## a-InGaZnO4 at a low density of 5.24 g/cm³, O atom (of a hydroxyl; neighbours Ga at 2.09 Å (which has 5 O), Ga at 2.10 Å (5 O), Zn at 2.15 Å (4 O); H at 0.968 Å; 0.97 Å from the defect) at interstitial H (charge +1; as a hydroxyl; nearest metals Ga at 2.4 Å, Ga at 2.5 Å, Ga at 2.5 Å, Ga at 2.6 Å and Zn at 2.8 Å)
r²SCAN with a full core hole results
remark: such values missed their lab check; a learned potential made the glass
O K-edge onset energy relative to that of the same atom in the defect-free cell: 1.83 eV
change in oxygen K-edge X-ray absorption centroid energy from that of the same atom without the defect: 0.65 eV

## H-terminated Si0.5Ge0.5(100)-(2×1) (one H per dimer atom), recoil ejection of GeH from the surface, kick 25° from the outward normal at a random open azimuth to the group GeH as a whole, which has 2 Ge-Ge and 1 Ge-Si bonds to the surface and whose Ge lies 1.45 Å below the highest atom, 1.22 nm² cell at 0 K
r²SCAN molecular dynamics results
remark: not checked against measurements
minimum recoil kinetic energy needed to escape the surface: 8.10 eV
threshold recoil energy / frozen-atom removal energy: 1.34

## Σ35 (513)[11-2] symmetric tilt grain boundary in fcc Cu
r2SCAN meta-GGA results
radius of the largest sphere that contains no nucleus: 1.87 Å

## gas-phase oxidative addition of SiH2Cl2 to Ni(CO)3 to form Ni(SiH2Cl)Cl(CO)3
CCSD(T)//ωB97X-D3(BJ) results
remark: the same calculation in ωB97M-V missed its lab check on transition metals' reaction enthalpies; a large T1 diagnostic; a species has a lower, rearranged form; the path may end in a higher isomer of the product
enthalpy change from reactants to products at 298 K: 48.4 kJ/mol

## gaseous Ag(O2CH)⁻, doublet, anion of: (formato)silver
ωB97X-D3(BJ) results
Hirshfeld charge of the silver atom: -0.26 e
Hirshfeld charge on the formato ligand: -0.74 e
Hirshfeld atomic spin population of silver: 0.94
Hirshfeld spin population on the formato ligand: 0.06

## gas-phase reaction Al(C2H5)2Br → AlH(C2H5)Br + C2H4
optB88-vdW//PBE0-D3(BJ) results
remark: the same calculation in ωB97M-V missed its lab check
molar enthalpy of reaction at 298 K: 114.9 kJ/mol

## CaNiGeH in P4/nmm, r2SCAN structure
r2SCAN meta-GGA results
ballistic conductance per unit area across the (001) plane: 0.0667 ×10¹⁵ S/m²
ballistic conductance per unit area across the (100) plane: 0.612 ×10¹⁵ S/m²
ballistic conductance per unit area across the (110) plane: 0.589 ×10¹⁵ S/m²
ballistic conductance per unit area across the (101) plane: 0.555 ×10¹⁵ S/m²
ballistic conductance per unit area across the (111) plane: 0.560 ×10¹⁵ S/m²

## an isolated pair of neutral Ge and I atoms, lowest electronic state found, the interaction energy over the bare nuclei's repulsion
scalar-relativistic r²SCAN results
remark: not checked against measurements
Coulomb screening function at an internuclear distance of 2.2 Å: -0.000218

## removal of one neutral oxygen atom from VO(OH)⁺ in vacuum to leave V(OH)⁺
ωB97M-V//ωB97X-D3(BJ) results
remark: not checked against measurements; unsure, as CCSD(T) disagrees
dissociation energy (T = 0 K): 4.88 eV

## zirconium orthosilicate in I4_1/amd, tetragonal, Nb substitutional on Si
DD-RSH-CAM results
remark: this method missed its lab check on levels
ZPL position for hole capture by a center of charge 0: 5.61 eV
relaxation energy E_rel (hole capture, initial charge 0): 1.25 eV
average phonon energy ⟨ħω⟩ for hole trapping at a defect of charge 0: 90 meV
Huang–Rhys factor S (lower bound, hole capture, q = 0): 13.9
classical nonradiative hole-trapping barrier (defect charge 0 before capture): 3.79 eV
PL band maximum ħω_max for radiative capture of a VBM hole in charge state 0: 4.36 eV

## the reaction MoO2F2* → MoO2F* + F* on Mo(111)
harmonic transition-state theory on rev-vdW-DF2 results
remark: this method missed its lab check on barriers; no saddle, as the path falls straight to the products
lg(k_fwd/s⁻¹) at 200 °C: 10.2
lg(k_fwd/s⁻¹) at 300 °C: 10.7
lg(k_fwd/s⁻¹) at 400 °C: 11.0
log10 of the backward rate constant in site⁻¹ s⁻¹ at 300 °C and unit coverages: 6.8
common logarithm of the reaction probability per molecule striking the surface from the gas at 300 °C: 0.0

## clean Si(001)-(2×1) with one Sb atom in the nearest equivalent top-layer site not bonded to the reaction site, reaction Si2H6(g) → Si2H5* + H* (dissociative adsorption) at the two atoms of one dimer (bare Si and bare Si), 2.36 nm² cell
transition-state theory on RPBE//r²SCAN+rVV10 results
remark: r2SCAN+rVV10 missed its lab check on barriers
lg(r/s⁻¹) per free surface site, gas → TS, 1 Torr, 400 °C: -1.8
lg(r/s⁻¹) per free surface site, gas → TS, 1 Torr, 600 °C: -1.1
lg(r/s⁻¹) per free surface site, gas → TS, 1 Torr, 800 °C: -0.6
lg(r/s⁻¹) per free surface site, gas → TS, 1 Torr, 1000 °C: -0.2

## In-Ga-Zn oxide (amorphous, 5:1:6 metal atomic ratio), O atom (bonded to 1 In and 2 Zn; 3.20 Å from the defect) at an O vacancy holding one H (charge -1; as H on metal; the missing O was bonded to 2 In and 2 Zn; nearest metals Zn at 1.8 Å, In at 2.0 Å, Zn at 2.3 Å, In at 2.7 Å and In at 3.7 Å)
LAK on r²SCAN geometries results
remark: such values missed their lab check; a learned potential made the glass; it may ionize in a larger cell; metals trap two of the electrons, and in HSE06 such forms are almost never as stable as charge +1
¹⁷O QCC (C_Q): -3.67 MHz

## SiF4 on a chlorinated rutile TiO2(110) slab with 2.6 terminal and 2.6 bridging Cl per square nanometre, coverage 0.87 per nm², intact
RPBE-D3//r²SCAN+rVV10 results
remark: not checked against measurements; depends on the slab's thickness; at best metastable, as a reacted form is lower in r2SCAN+rVV10
Ead (negative values indicate attraction to the surface): -0.39 eV

## reaction Si(CH3)(OSiH3)3 + NH3 → Si(CH3)(NH2)(OSiH3)2 + SiH3(OH) in aqueous solution, undissociated molecules at 1 mol/L in pure water, no explicit solvent
ωB97M-V/SMD//B3LYP-D4 results
remark: checked against only a few measurements
Gibbs free energy change for the reaction at 25 °C: 54.8 kJ/mol
electronic energy difference ΔEel (products minus reactants): 60.3 kJ/mol

## Mo_Ru in Ru(10-10) (site depth 0.7 Å)
BEEF-vdW on rescaled rev-vdW-DF2 geometries results
remark: the same calculation in rev-vdW-DF2 missed its lab check on pure metals
ΔE_sub (Mo from Mo(s), Ru to Ru(s)): -0.41 eV
segregation energy E_seg with respect to the same type of site at a depth of 4.6 Å (negative if this site is favoured): -0.15 eV

## NiAl (CsCl prototype), Σ5 (310)[001] symmetric tilt GB, P on Ni site, most stable site, one solute atom per 0.78 nm²
r2SCAN meta-GGA results
closest P-Ni separation at the solute atom: 2.13 Å
closest P-Al separation at the solute atom: 2.33 Å
atomic volume of the P solute (Voronoi): 11.9 Å3

## gas-phase dissociative electron attachment e⁻ + ReO(OMe) → ReO + OCH3⁻
CCSD(T)//ωB97X-D3(BJ) results
remark: not checked against measurements; some of this molecule's thresholds have a large triples correction; a ground state's spin is unsure; lacks the spin-orbit correction
thermochemical threshold at 0 K: 3.09 eV

## low quartz (silicon dioxide), defect pair of a H interstitial and an Al substitutional on Si, charge -1, spin 1/2, about C1 symmetry, nucleus: Si with 4 O at 1.57 to 1.63 Å, 3.52 Å from the atom with the most spin
DD-PBE0 on HSE06 geometries results
remark: this charge is never the stable one
site spin magnetisation (Voronoi-cell integration): 0.003 electrons

## In-Ga-Zn oxide (amorphous, 1:2:1 metal atomic ratio), Zn atom (bonded to 4 O; 3.26 Å from the defect) at interstitial H (charge -1; as H on metal; nearest metals Ga at 1.5 Å, Ga at 2.7 Å, In at 2.8 Å, Ga at 3.0 Å and Ga at 3.0 Å)
LAK on r²SCAN geometries results
remark: such values missed their lab check; a learned potential made the glass; usually not the lowest form at this charge; includes a lasting rearrangement of the glass
C_Q (e²qQ/h) of ⁶⁷Zn: 9.7 MHz

## aqueous etching reaction in which HF acts with H3PO4 to split the Si–N bond of Si(NH2)3-NHSiH3 (a model cluster for Si3N4), 3 further explicit waters, etchant at 1 mol/L, its parts already together, associative path
LC-ωPBE-D3(BJ)/SMD//B3LYP-D4 results
remark: this method missed its lab check; probably overstates the barrier, as another protonated group would leave first; ωB97M-V's Si-N barriers are far below those from measured etch rates
Gibbs free energy barrier at 25 °C (largest rise from the reactants or any preceding minimum, including off-path minima): 100.1 kJ/mol
log₁₀(k_TST/s⁻¹) per bond (25 °C, [preassociated etchant] = 1 M): -4.7

## zinc-blende aluminum arsenide, Cl substitutional on As, charge +2, no free-carrier scattering, 1e20 defects/cm³, 300 K, relaxation-time approximation
r²SCAN + T-matrix and Boltzmann transport results
remark: this method missed its lab check on dopants that give free carriers; the defect's scattering is probably a little low; rough, as an atom is too loosely held to be harmonic
50% accumulation frequency of the lattice thermal conductivity: 2.7 THz
phonon MFP Λ at κ_cum/κL = 50%: 61 nm

## gas-phase electron-impact dissociative ionization CH2F2 + e⁻ → H⁺ + CHF2 + 2e⁻
ωB97M-V//ωB97X-D3(BJ) results
thermochemical threshold at 0 K: 17.74 eV

## aqueous cleavage of the Si-O bond of SiF-O at a corner of the cage Si4O6, whose other corners bear H (a cluster model of SiO2) by OH⁻, 3 further explicit waters, etchant at 1 mol/L, associative path
ωB97M-V/C-PCM//B3LYP-D4 results
remark: this method missed its lab check; the change with temperature is unreliable
decadic logarithm of the Eyring–Polanyi rate per bond in s⁻¹ at 80 °C with etchant at 1 mol dm⁻³: 5.3

## ZrSi2 in Cmcm, jump of one host Zr atom into a neighboring Zr vacancy, 3.69 Å jump with fractional vector -1, 0, 0
r2SCAN meta-GGA results
remark: not checked against measurements
migration energy Em: 5.24 eV

## the reaction 2 MoOCl4(g) + 7 SiH2I2(g) → MoSi2(s) + MoO2Cl2(g) + 3/2 SiCl4(g) + 7/2 SiI4(g) + 7 H2(g)
RPBE//rev-vdW-DF2 results
remark: this method missed its lab check, putting depositions too far uphill
ΔE_elec of reaction: -4.45 eV
reaction free energy at 200 °C with each gas at 1 bar: -5.96 eV
reaction free energy at 300 °C with each gas at 1 bar: -6.23 eV
reaction free energy at 400 °C with each gas at 1 bar: -6.51 eV

## 6-atom Cu cluster on the clean buckled-dimer Ge(100)-p(2×2) surface, lowest form found, unreacted with the surface
DFT (PBEsol) results
remark: the same calculation in r2SCAN+rVV10 missed its lab check; an atom lies within the surface; includes the cost of raising sunken adatoms to the surface
energy released per atom when isolated adatoms aggregate into the cluster (positive if exothermic): 0.20 eV

## the hcp Ru(0001) / 7 atomic planes of bcc Ta(110) / hcp Ru(0001) junction, listed from the bottom up, matched at 11:9:11 surface cells, strained by up to 0.1%, each crystal's close-packed rows turned from the last one's by 5° then 5°
PBEsol + Landauer transport results
remark: the same calculation in r2SCAN missed its lab check on sharp joins of pure metals; an idealized interface
resistance–area product (RA): 1.25 fΩ m²
mean reflection coefficient for electrons: 67.7 %
ballistic Landauer conductance per unit area: 0.5426 ×10¹⁵ S/m²

## surface reaction WO2Cl_ads → WO2_ads + Cl_ads on single-crystal W(110)
rev-vdW-DF2 results
transition-state W–Cl bond length for the bond being broken: 3.02 Å
modulus of the imaginary harmonic frequency of the transition structure on a rigid slab: 118 cm-1
Q_ads^TS (Bader, net): -1.85 e
ZPE correction to Ea,fwd: -0.01 eV

## clean Si(001)-(2×1) surface, reaction Ga (second layer) + Si (top layer) → Ga (top layer) + Si (second layer) (direct exchange between the top two layers; the two bonded atoms swap places directly, with no adatom or vacancy to help), 2.36 nm² cell
RPBE//r²SCAN+rVV10 results
remark: not checked against measurements; a bare dimer is flat rather than buckled in some state; its electronic state is in doubt
activation energy: 0.93 eV
reverse activation barrier Ea(rev): 1.50 eV
overall barrier height, largest energy difference between any state and a later, higher one: 0.93 eV

## dinickel silicide(102) in Pnma, orthorhombic, outer planes as cut: Ni2/Ni2/Ni/Ni at depths of 0.0/0.3/0.8/1.2 Å, axes: 5.0 × 3.7 × 7.0 Å
optB88-vdW//rev-vdW-DF2 results
remark: not checked against measurements
work function Φ: 5.07 eV
measured: Ni2Si (Pnma): work function = 4.79 eV (polycrystal)

## bixbyite indium(III) oxide, S substitutional on O, net spin 0 μB at charge +4 and 1 μB at charge +3, in a metastable form at charge +4
r2SCAN meta-GGA results
remark: the same atoms are lower as another defect; one charge is never the lowest (negative U); one charge would lose its carrier to a band; from an extrapolated curve; such values missed their lab check
E(q = +4, Req of q = +3) − E(q = +4, Req of q = +4): 3.00 eV
E(q = +3, Req of q = +4) − E(q = +3, Req of q = +3): 2.87 eV